When an I atom (bonded to Ti of the surface; one of 4 alike) of reacted SiI4 (split into Si (on Si and Ti) and 4 × I (on Ti)) on bare (001) surface of C54-TiSi$_2$ (coverage 0.64 × 10¹⁴ cm⁻²) is calculated with RPBE ΔSCF on r²SCAN+rVV10 geometries (remark: not checked against measurements; the thin slab distorts; the surface is metastable, as it has a lower form; other products may be lower), the I 3d5/2 binding energy shift relative to I bonded to Si in gas-phase SiI$_4$ (work function of the adsorbate-free surface added) is -3.93 eV.

When an I atom (in H2ISi; bonded to Si, and to In of the surface) of reacted SiH2I2 (split into H2ISi (on In and P) and I (on In)) on clean InP(110) surface (coverage 0.68 × 10¹⁴ cm⁻²) is calculated with r²SCAN ΔSCF on r²SCAN+rVV10 geometries (remark: not checked against measurements; other products may be lower), the I 3d5/2 BE shift (reference: I attached to Si in SiH$_2$I$_2$ vapor) is -1.15 eV, the I 3d5/2 binding-energy shift excluding final-state relaxation, relative to I bound to Si in gaseous SiH$_2$I$_2$ is 0.72 eV and the core-hole screening part of the I 3d5/2 CLS relative to I bonded to Si in an isolated SiH$_2$I$_2$ molecule is -1.87 eV.

When an I atom (in HfI3; bonded to Hf; accepting an H bond from O; one of 3 alike) of the adsorbed product of the step O-H* + HfI4 → O-HfI3* + HI on hydroxyl-covered (0001) face of alpha-Al$_2$O$_3$ bearing 15.3 bridged OH groups per square nanometre (coverage 0.73 × 10¹⁴ cm⁻²) is calculated with r²SCAN ΔSCF on r²SCAN+rVV10 geometries (remark: not checked against measurements; the product may have lower forms), the I 3d5/2 BE shift (reference: I attached to Hf in HfI$_4$ vapor) is -2.95 eV, the I 3d5/2 binding-energy shift excluding final-state relaxation, relative to I bound to Hf in gaseous HfI$_4$ is -2.25 eV and the core-hole screening part of the I 3d5/2 CLS relative to I bonded to Hf in an isolated HfI$_4$ molecule is -0.70 eV.

When an I atom (bonded to Zr of the surface; accepting 2 H bonds from O) of reacted HI (split into I (on Zr) and H (on O)) on ZrO$_2$($\bar{1}$11) (monoclinic, hydroxylated, bridging OH at 4.5 nm⁻²) (coverage 0.75 × 10¹⁴ cm⁻²) is calculated with HSE06 ΔSCF on r²SCAN+rVV10 geometries (remark: not checked against measurements; other products may be lower), the I 3d5/2 BE shift (reference: I attached to H in HI vapor) is -3.85 eV.

When an I atom (in H2ISi; bonded to Si) of reacted SiH2I2 (split into H2ISi (on N) and I (with no bond to the surface)) on (NH$_2$ + H)/Si(100)-(2×1) (one pair per dimer, all NH$_2$ on one side of the row) (coverage 0.85 × 10¹⁴ cm⁻²) is calculated with HSE06 ΔSCF on r²SCAN+rVV10 geometries (remark: not checked against measurements; other products may be lower), the I 3d5/2 BE shift (reference: I attached to Si in SiH$_2$I$_2$ vapor) is -1.73 eV.